Calculated properties

dissociation of adsorbed CHCHCH into CHCHC* and H* on Si-terminated Mo₅Si₃(110) by RPBE//rev-vdW-DF2 (remark: not checked against measurements) => reaction energy at infinite separation of the adsorbed species 0.24 eV
amorphous In-Ga-Zn-O (In:Ga:Zn = 5:1:6), O atom (bonded to 1 In and 3 Zn; 3.24 Å from the defect) at an O vacancy holding two H (charge 0; as two H on metals; the missing O was bonded to 1 In and 2 Zn; nearest metals Zn at 1.9 Å, In at 2.1 Å, Zn at 2.1 Å, Zn at 2.8 Å and Zn at 3.0 Å) by r2SCAN (remark: such values missed their lab check; a learned potential made the glass; includes a lasting rearrangement of the glass; the sign means little, as η is near 1) => ¹⁷O quadrupole coupling C_Q (eQV_zz/h) -1.40 MHz, asymmetry parameter η of the electric field gradient tensor 0.99
reduced-density amorphous InGaZnO₄ (ρ = 5.24 g cm⁻³), In atom (neighbours O at 2.11, 2.12 and 2.20 Å; nearest metal Zn at 2.98 Å; 2.15 Å from the defect) with the most spin in its sphere at an O vacancy holding one H (charge 0; as H on metal; the missing O was bonded to 1 In and 2 Zn; nearest metals Zn at 1.6 Å, Zn at 2.0 Å, In at 2.1 Å, Zn at 3.8 Å and In at 4.0 Å) by HSE06 on r²SCAN geometries (remark: a learned potential made the glass; it may ionize in a larger cell; this form is never the stable one in HSE06) => s-projected atomic spin population (PAW sphere) 0.246 electrons, p component of the local spin magnetization in the PAW sphere 0.063 electrons, atomic d spin population ρ_d within the PAW radius 0.001 electrons
the aqueous equilibrium [Y(C2H5O7P2)(H2O)6] ⇌ [Y(C2H4O7P2)(H2O)4]⁻ + 2 H2O + H⁺, ligand, in any protonation state: 1-hydroxyethane-1,1-diphosphonate by ωB97M-V/C-PCM//B3LYP-D4 with no outer waters and a literature proton hydration energy (remark: the same calculation in ωB97M-V/SMD missed its lab check) => pK_a at 25 °C 10.6
clean Rh(111), band of the rock of NH2 bonded to N and Rh (mixed with the twist of NH2 bonded to N and Rh; bend of NH bonded to N and two Rh; one mode per cell) at the reacting site after the step N2H4 → NHNH2* + H* (N2H4 dissociates at a bond to H), in-plane cell area of 1.0 nm² by PBEsol (remark: such values missed their lab check in r2SCAN+rVV10; the product may have lower forms) => harmonic vibrational frequency 609 cm⁻¹
near-interface oxygen vacancy in a-HfO₂/a-SiO₂, 0.6 Å into the amorphous HfO2 from interface 2, total charge +2, reaction: H in the O vacancy + H on a nearby anion → the vacancy + H2 by r²SCAN + harmonic transition-state theory (remark: one path at one site in one model; may include a change elsewhere in the stack; an end point may not be fully relaxed; the products have a lower arrangement; only H's modes are counted; no tunnelling; not checked against measurements) => reverse H/D kinetic isotope effect at 125 °C 1.7, reverse H/D kinetic isotope effect at 400 °C 1.7
α-cristobalite SiO₂(101) terminated by 4.9 non-geminal single silanol groups per nm², reaction O-Fe(C5H5)* + H2 → O-FeH* + CpH (co-reactant's ligand exchange; following O-H* + FeCp2 → O-Fe(C5H5)* + CpH; the grafted Fe is bonded to one O and one OH of the surface), A = 1.63 nm² per surface cell by HSE06-D3(BJ)//r²SCAN+rVV10 (remark: r2SCAN+rVV10 missed its lab check on barriers) => activation energy with respect to the adsorbed reactant 1.15 eV, TS energy vs. separated reactants 1.09 eV, reverse barrier from the adsorbed products 0.74 eV, effective energy barrier including the desorption step (largest climb from any state to any later state) 1.18 eV
wurtzite zinc oxide, Hᵢ-Si_Zn, N↑ − N↓ equivalent to 1 μB at q = +2 and 0 μB at q = +1 by DD-r²SCAN (remark: one charge is never the lowest (negative U); the pair isn't bound at some charges) => ΔQ (+2/+1) 2.77 amu^½ Å, largest atom displacement on changing charge state, +2/+1 0.53 Å
gaseous HfCl(NMe2)2, name: chlorobis(dimethylamido)hafnium by binary-encounter-Bethe (BEB) theory on G0W0 levels//ωB97X-D3(BJ) (remark: not checked against measurements) => electron-impact ionisation rate coefficient for Maxwellian electrons at kT = 2 eV 1.7e-15 m³/s, electron-impact ionisation rate coefficient for Maxwellian electrons at kT = 3 eV 9.1e-15 m³/s, electron-impact ionisation rate coefficient for Maxwellian electrons at kT = 5 eV 4.5e-14 m³/s, electron-impact ionisation rate coefficient for Maxwellian electrons at kT = 10 eV 2e-13 m³/s
tantalum hemicarbide (space group P3̄m1), vacancy-mediated migration of antimony, on the Ta sublattice, in a pair with one Ta vacancy by PBEsol on r²SCAN geometries (remark: not checked against measurements; activation energies built on it missed their lab check) => barrier to migration parallel to the (001) plane 4.99 eV, upper-bound activation energy for migration in three dimensions 6.55 eV, highest transition-state energy among the impurity hops, referenced to the ground-state impurity–vacancy complex 4.99 eV
ditungsten carbide (space group P3̄1m), point defect Ge_C, most stable of the symmetry-inequivalent sites, chemical-potential limits from the pure elements or the onset of spontaneous vacancies, other compounds neglected by PBEsol on r²SCAN geometries (remark: not checked against measurements) => solution energy of Ge under W-rich conditions, relative to bulk Ge 4.54 eV, solution energy of Ge under C-rich conditions, relative to bulk Ge 4.75 eV
Pbcn Hf₀.₅Zr₀.₅O₂ (010) slab in vacuum (6 cation layers), indexing cell: 4.9 × 5.7 × 5.2 Å, cation order: alternating Hf/Zr planes, H₂O coverage: 1 per 26 Å² cell on each face by HSE06 on r²SCAN+rVV10 geometries (remark: not checked against measurements; it may have no barrier to the lower form; sensitive to the arrangement of H; only metastable; the k-mesh can miss a band edge) => electron affinity from the bulk band edge for the surface with the higher vacuum level 1.97 eV, E_ea relative to the bulk conduction-band edge (face with the lower vacuum energy) 1.45 eV
Al–As bond cleavage in Al(OH)₂(H₂O)-AsH₂ (a cluster model of AlAs) by OH⁻ in aqueous solution, 3 more waters included explicitly, 1 mol dm⁻³ etchant, proceeds by hydrolysis by LC-ωPBE-D3(BJ)/SMD//B3LYP-D4 (remark: this method missed its lab check; includes the metal's uptake of water; the metal may hold too few waters) => ΔG(separated reactants → reactant complex) at 25 °C -57.7 kJ/mol, G(TS1) − G(separated reactants) for Al–As scission at 25 °C -30.0 kJ/mol, ΔG(INT) relative to reactants at infinite separation, bond broken, no new group other than water on the metal, 25 °C -47.0 kJ/mol, G_rel of the product complex (25 °C, reference: infinitely separated reactants) -122.3 kJ/mol
amorphous In-Zn-O with In:Zn = 1:3, Zn atom (bonded to 4 O; 3.08 Å from the defect) at an O vacancy with one H 2.5 Å away (charge -1; as H on metal; the missing O was bonded to 1 In and 3 Zn; the metals nearest to the vacant site are Zn at 1.5 Å, Zn at 1.7 Å, In at 2.1 Å, Zn at 2.1 Å and Zn at 3.1 Å) by r2SCAN (remark: not checked against measurements; a learned potential made the glass; it may ionize in a larger cell; metals trap two of the electrons, and in HSE06 such forms are almost never as stable as charge +1; without the cell's charged background, about 0.2 eV higher per unit of positive charge; with the core hole its sign may differ) => Zn 1s BE shift (initial state only) vs. mean Zn BE of the defect-free film -0.32 eV, defect-induced initial-state shift in the Zn 1s binding energy of the same atom 0.34 eV
Ge(001)-(2×1), bare except at the reaction site, reaction NH* → N* + H* (decomposition of an adsorbed fragment; the group's H moves to a surface Ge atom that is bonded to its site) bridging neighbouring atoms of two dimers in one row (Ge and Ge), A = 2.56 nm² per surface cell by rev-vdW-DF2//r²SCAN+rVV10 (remark: r2SCAN+rVV10 missed its lab check on barriers; the surface rearranged as it relaxed) => forward reaction barrier, E_a,fwd 2.18 eV, barrier for the reverse reaction 1.13 eV
SiO₂/Si₀.₇₅Ge₀.₂₅(001) stack with the Si₀.₇₅Ge₀.₂₅ coherently strained to silicon, interstitial H (charge +1; 8.1 Å into the Si0.75Ge0.25 from the interface; nearest its centre are H at 0.0 Å, Si at 1.6 Å and Ge at 1.7 Å) in a stack by PBEsol on HSE06 geometries (remark: atoms' shifts narrowly missed their lab check; one small model of the interface; the alloy is an ordered stand-in) => initial-state shift in the 2p binding energy of one silicon atom caused by the defect centered 3.3 Å away 0.39 eV, mean initial-state Si 2p core-electron binding energy shift (ΔCEBE) induced by the defect on 2 atoms lying 3.7 Å from its centre 0.31 eV, initial-state shift in the 2p binding energy of one silicon atom caused by the defect centered 3.8 Å away 0.31 eV, initial-state shift in the 2p binding energy of one germanium atom caused by the defect centered 3.9 Å away 0.28 eV, mean initial-state Si 2p core-electron binding energy shift (ΔCEBE) induced by the defect on 2 atoms lying 4.0 Å from its centre 0.29 eV, mean initial-state Si 2p core-electron binding energy shift (ΔCEBE) induced by the defect on 2 atoms lying 4.1 Å from its centre 0.29 eV
nickel monosilicide (space group Pnma), I at a vacancy trap on the Si sublattice, I adjacent to 6 Ni and 3 Si by r2SCAN => net Bader charge of iodine -0.01 e, I Bader volume 19.2 Å^3
reaction HMe-amd* → Me-amd* + H* on Co(0001), HMe-amd: N,N'-dimethylacetamidine, Me-amd: N,N'-dimethylacetamidinate by rev-vdW-DF2 (remark: this method missed its lab check) => transition-state energy relative to the adsorbed reactant 0.53 eV, E_TS − E(gas-phase reactant) -1.00 eV
Si(001)-2×1 with all other surface sites capped by H, band of the Si-Si stretch of SiH2 bonded to two Si (mixed with the Si-Si stretch of SiH3 bonded to Si; one mode per cell) at the reacting site after the step Si2H6(g) → Si2H5* + H* (at the two atoms of one dimer (bare Si and bare Si)), in-plane cell area of 2.4 nm² by PBEsol (remark: not checked against measurements; the product may have lower forms; rough, from few k-points) => IR intensity per cell summed over both in-plane directions 5.3 km/mol
gaseous CoS, name: cobalt monosulfide by binary-encounter-Bethe (BEB) theory on G0W0 levels//ωB97X-D3(BJ) (remark: not checked against measurements) => total ionization cross section at an incident electron energy of 70 eV 8.22 Å², total ionization cross section at an incident electron energy of 100 eV 8.08 Å², total ionization cross section at an incident electron energy of 200 eV 6.76 Å², total ionization cross section at an incident electron energy of 500 eV 4.28 Å², total ionization cross section at an incident electron energy of 1000 eV 2.70 Å²
hafnium nitride (space group Fm3̄m), vacancy-mediated migration of potassium, on the Hf sublattice, in a pair with one Hf vacancy by PBEsol on r²SCAN geometries (remark: the same calculation in r2SCAN missed its lab check) => E_a for diffusion at constant c_v 4.50 eV
clean Mo(110), band of the bend of CH bonded to two C and Co (mixed with the C-C stretch of CH bonded to two C and Co; the 3rd highest in wavenumber of 6 such; 2 modes per cell) at the reacting site after the step CoCp(CO)2 → Co(C5H5)(CO)* + CO*, in-plane cell area of 1.1 nm² by PBEsol (remark: such values missed their lab check in r2SCAN+rVV10; the product may have lower forms) => intensity-weighted ⟨ν̃_harm⟩ 1023 cm⁻¹
Lu-doped wurtzite GaN with Lu on 33.3% of cation sites, film orientation (0001), biaxial strain 0%, one Ga₃₂Lu₁₆N₄₈ SQS, switching path: uniform, via layered hexagonal by r²SCAN+rVV10 => anion switching displacement relative to the cations (mean) 1.184 Å, anion effective charge Z_eff averaged over its displacement -3.02 e
RuAl (space group Pm-3m), Sb migration by the vacancy mechanism, starting from Sb on Ru's site and a vacancy of Ru, whose lowest pair has Sb moved to Al's site by optB86b-vdW on r²SCAN geometries (remark: not checked against measurements; may not be converged with the cell's size; the host rearranges differently round the pair and the lone vacancy) => E_b(solute–vacancy), with E_b > 0 for attraction 0.54 eV